Simulation summary

## amorphous Ga-Zn-O with Ga:Zn = 5:1, O atom (bonded to 3 Ga; 3.36 Å from the defect) at interstitial H (charge -1; as a hydroxyl; nearest metals Ga at 2.4 Å, Ga at 2.5 Å, Ga at 2.5 Å, Ga at 2.7 Å and Ga at 2.9 Å)
LAK on r²SCAN geometries results
remark: such values missed their lab check; a learned potential made the glass; metals trap two of the electrons; includes a lasting rearrangement of the glass
¹⁷O quadrupolar coupling constant C_Q: 5.03 MHz

## amorphous mixed oxide of indium, gallium and zinc in the atomic proportions 3:2:1, O atom (bonded to 2 In and 2 Ga; 3.92 Å from the defect) at an O vacancy holding one H (charge +1; as H on metal; the missing O was bonded to 2 In and 2 Ga; nearest metals Ga at 1.8 Å, Ga at 2.1 Å, In at 2.5 Å, In at 2.6 Å and In at 3.6 Å)
DFT (r2SCAN) results
remark: such values missed their lab check; a learned potential made the glass
¹⁷O quadrupolar coupling constant C_Q: -3.00 MHz
η<sub>Q</sub>: 0.44

## amorphous In-Ga-O with In:Ga = 1:2, O atom (bonded to 1 In and 2 Ga; to 1 In and 3 Ga without the defect; 2.11 Å from the defect) at an O vacancy (charge 0; the missing O was bonded to 3 Ga; nearest metals Ga at 1.6 Å, Ga at 2.0 Å, Ga at 2.1 Å, In at 3.3 Å and Ga at 3.4 Å)
LAK on r²SCAN geometries results
remark: such values missed their lab check; a learned potential made the glass; includes a lasting rearrangement of the glass
¹⁷O quadrupolar coupling constant C_Q: 2.47 MHz

## amorphous Ga-Zn-O with Ga:Zn = 1:1, O atom (bonded to 2 Ga and 2 Zn; 3.39 Å from the defect) at interstitial H (charge +1; as a hydroxyl; nearest metals Ga at 2.4 Å, Zn at 2.4 Å, Ga at 2.7 Å, Ga at 2.7 Å and Zn at 2.9 Å)
DFT (r2SCAN) results
remark: such values missed their lab check; a learned potential made the glass; includes a lasting rearrangement of the glass
¹⁷O quadrupolar coupling constant C_Q: 2.72 MHz
η<sub>Q</sub>: 0.28

## amorphous Ga-Zn-O with Ga:Zn = 2:1, O atom (bonded to 1 Ga and 2 Zn; 3.48 Å from the defect) (the higher in coupling of 2 such) at interstitial H (charge -1; as a hydroxyl; nearest metals Zn at 2.3 Å, Ga at 2.4 Å, Ga at 2.5 Å, Ga at 2.7 Å and Ga at 2.8 Å)
DFT (r2SCAN) results
remark: such values missed their lab check; a learned potential made the glass; metals trap two of the electrons; includes a lasting rearrangement of the glass
¹⁷O quadrupolar coupling constant C_Q: 5.58 MHz
η<sub>Q</sub>: 0.56

## amorphous In-Zn oxide (In:Zn = 2:1), O atom (bonded to 4 In at 2.08 to 2.29 Å), defect-free, quenched sample 3
LAK on r²SCAN geometries results
remark: such values missed their lab check; a learned potential made the glass
¹⁷O quadrupolar coupling constant C_Q: 2.44 MHz

## amorphous In-Ga-Zn oxide (In:Ga:Zn = 3:1:1), O atom (bonded to 4 In; 3.57 Å from the defect) at an O vacancy with one H 2.2 Å away (charge -1; as H on metal; the missing O was bonded to 4 In; the metals nearest to the vacant site are In at 1.8 Å, In at 2.0 Å, In at 2.4 Å, In at 2.6 Å and In at 3.7 Å)
HSE06 on r²SCAN geometries results
remark: such values missed their lab check; a learned potential made the glass; it may ionize in a larger cell; metals trap two of the electrons, and in HSE06 such forms are almost never as stable as charge +1
¹⁷O quadrupolar coupling constant C_Q: -2.00 MHz

## amorphous Ga-Zn oxide (Ga:Zn = 1:5), O atom (bonded to 4 Zn; to 5 Zn without the defect; 2.60 Å from the defect) at an O vacancy holding one H (charge +1; as H on metal; the missing O was bonded to 1 Ga and 2 Zn; nearest metals Zn at 1.7 Å, Zn at 1.9 Å, Ga at 2.4 Å, Zn at 2.8 Å and Zn at 2.8 Å)
DFT (r2SCAN) results
remark: such values missed their lab check; a learned potential made the glass
¹⁷O quadrupolar coupling constant C_Q: -2.15 MHz
η<sub>Q</sub>: 0.35

## amorphous mixed oxide of indium, gallium and zinc in the atomic proportions 1:4:1, O atom (bonded to 1 Ga and 2 Zn; 1.68 Å from the defect) at interstitial H (charge -1; as a hydroxyl; nearest metals Ga at 2.4 Å, Zn at 2.5 Å, Ga at 2.8 Å, In at 2.8 Å and Zn at 3.0 Å)
LAK on r²SCAN geometries results
remark: such values missed their lab check; a learned potential made the glass; metals trap two of the electrons, and in HSE06 such forms are almost never as stable as charge +1
¹⁷O quadrupolar coupling constant C_Q: -2.47 MHz

## amorphous In-Zn-O with In:Zn = 5:1, O atom (bonded to 3 In; 3.21 Å from the defect) at an O vacancy with one H 4.1 Å away (charge +1; as H on metal; the missing O was bonded to 4 In; the metals nearest to the vacant site are In at 2.2 Å, In at 2.3 Å, In at 2.5 Å, In at 2.7 Å and Zn at 2.9 Å)
LAK on r²SCAN geometries results
remark: such values missed their lab check; a learned potential made the glass
¹⁷O quadrupolar coupling constant C_Q: 4.43 MHz

## amorphous In-Zn-O with In:Zn = 1:1, O atom (bonded to 2 In and 2 Zn; 3.09 Å from the defect) at an O vacancy holding one H (charge -1; as H on metal; the missing O was bonded to 1 In and 2 Zn; nearest metals Zn at 1.7 Å, In at 1.9 Å, Zn at 2.0 Å, Zn at 3.1 Å and Zn at 3.4 Å)
LAK on r²SCAN geometries results
remark: such values missed their lab check; a learned potential made the glass; it may ionize in a larger cell; metals trap two of the electrons, and in HSE06 such forms are almost never as stable as charge +1
¹⁷O quadrupolar coupling constant C_Q: 2.21 MHz

## amorphous mixed oxide of indium, gallium and zinc in the atomic proportions 2:3:1, O atom (bonded to 1 In and 3 Ga; to 1 In and 2 Ga without the defect; 3.53 Å from the defect) at an O vacancy holding two H (charge +2; as one H on metal and a hydroxyl; the missing O was bonded to 1 In and 2 Ga; nearest metals Ga at 1.9 Å, In at 1.9 Å, Ga at 3.1 Å, Ga at 3.2 Å and Ga at 3.6 Å)
DFT (r2SCAN) results
remark: such values missed their lab check; a learned potential made the glass; includes a lasting rearrangement of the glass
¹⁷O quadrupolar coupling constant C_Q: -2.48 MHz
η<sub>Q</sub>: 0.84

## amorphous In-Ga-O with In:Ga = 1:5, O atom (bonded to 3 Ga at 1.88 to 1.95 Å) (the higher in coupling of 2 such), defect-free, melt-quenched sample 8
r²SCAN with semicore states results
remark: such values missed their lab check; a learned potential made the glass
¹⁷O quadrupolar coupling constant C_Q: 5.72 MHz

## amorphous In-Zn oxide (In:Zn = 1:2), O atom (bonded to 4 Zn; 3.75 Å from the defect) at an O vacancy holding one H (charge +1; as H on metal; the missing O was bonded to 1 In and 3 Zn; nearest metals Zn at 1.7 Å, In at 1.9 Å, Zn at 2.2 Å, Zn at 2.7 Å and In at 3.3 Å)
DFT (r2SCAN) results
remark: such values missed their lab check; a learned potential made the glass
¹⁷O quadrupolar coupling constant C_Q: 1.91 MHz
η<sub>Q</sub>: 0.43

## amorphous mixed oxide of indium, gallium and zinc in the atomic proportions 2:1:3, O atom (bonded to 2 In and 2 Zn; 3.10 Å from the defect) at interstitial H (charge -1; as a hydroxyl; nearest metals Zn at 2.5 Å, Ga at 2.7 Å, Zn at 2.7 Å, In at 2.9 Å and In at 2.9 Å)
DFT (r2SCAN) results
remark: such values missed their lab check; a learned potential made the glass; it may ionize in a larger cell; metals trap two of the electrons, and in HSE06 such forms are almost never as stable as charge +1; includes a lasting rearrangement of the glass
¹⁷O quadrupolar coupling constant C_Q: -2.46 MHz
η<sub>Q</sub>: 0.49

## amorphous In-Zn-O with In:Zn = 1:5, O atom (bonded to 4 Zn; 3.47 Å from the defect) at interstitial H (charge -1; as H on metal; nearest metals Zn at 1.6 Å, Zn at 1.7 Å, Zn at 2.9 Å, Zn at 3.2 Å and Zn at 3.2 Å)
DFT (r2SCAN) results
remark: such values missed their lab check; a learned potential made the glass; usually not the lowest form at this charge; includes a lasting rearrangement of the glass
¹⁷O quadrupolar coupling constant C_Q: -1.49 MHz
η<sub>Q</sub>: 0.86

## amorphous In-Ga oxide (In:Ga = 2:1), O atom (bonded to 2 In and 2 Ga; 2.67 Å from the defect) at an O vacancy (charge 0; the missing O was bonded to 2 In and 1 Ga; nearest metals Ga at 1.6 Å, In at 2.0 Å, In at 2.6 Å, In at 3.1 Å and In at 3.4 Å)
DFT (r2SCAN) results
remark: such values missed their lab check; a learned potential made the glass; the sign means little, as η is near 1
¹⁷O quadrupolar coupling constant C_Q: 2.08 MHz
η<sub>Q</sub>: 0.94

## amorphous Ga-Zn-O with Ga:Zn = 1:2, O atom (bonded to 1 Ga and 3 Zn at 1.89 to 2.09 Å) (the 3rd highest in coupling of 3 such), defect-free, melt-quenched sample 5
r²SCAN with semicore states results
remark: such values missed their lab check; a learned potential made the glass
¹⁷O quadrupolar coupling constant C_Q: -1.03 MHz

## InGaZnO<sub>4</sub> in a low-density amorphous state at 4.75 g/cm³, O atom (bonded to 2 In and 1 Ga; 3.92 Å from the defect) at an O vacancy (charge +2; the missing O was bonded to 3 In and 1 Ga; nearest metals In at 2.0 Å, In at 2.2 Å, Ga at 2.4 Å, In at 2.8 Å and Zn at 3.6 Å)
HSE06 on r²SCAN geometries results
remark: such values missed their lab check; a learned potential made the glass; includes a lasting rearrangement of the glass
¹⁷O quadrupolar coupling constant C_Q: 5.23 MHz